crystal & case & functional & remark & result \\
\hline
one silver atom on free-standing monolayer 1H-WS₂ with oxygen in place of one sulfur of the upper face & where it lands from above & r²SCAN+rVV10 & this method missed its lab check & h above the central plane of the sheet 3.36 Å \\
amorphous In-Ga-Zn-O (In:Ga:Zn = 5:1:6) & Zn atom (with a share of the trapped electrons; neighbours O at 1.91, 2.12 and 2.13 Å; nearest metal Zn at 2.39 Å; 4.11 Å from the defect) at interstitial H (charge -1; as a hydroxyl; nearest metals Zn at 2.3 Å, Zn at 2.4 Å, Zn at 2.8 Å, Zn at 2.8 Å and In at 2.8 Å) & HSE06 on r²SCAN geometries & such values missed their lab check; a learned potential made the glass; it may ionize in a larger cell; metals trap two of the electrons, and in HSE06 such forms are almost never as stable as charge +1; includes a lasting rearrangement of the glass & C_Q(⁶⁷Zn) -24.2 MHz; EFG tensor asymmetry 0.32 \\
CH₃CHCHCH₂ adsorbed on the Ir(211) surface & - & rev-vdW-DF2 & - & minimum bond length from adsorbed-species carbon to surface iridium 2.10 Å; longest C–C bond in the adsorbed species 1.51 Å \\
EtOH adsorbed on bare bixbyite Y2O3(111) & coverage 0.52 per nm², intact & rev-vdW-DF2//r²SCAN+rVV10 & at best metastable, as a reacted form is lower in r2SCAN+rVV10 & adsorption energy, negative when adsorption is favourable -1.20 eV \\